Calculated properties

When HfLi2Au2Hg (Cm) is calculated with HSE06, the computed VBM–CBM gap is 0.00 eV.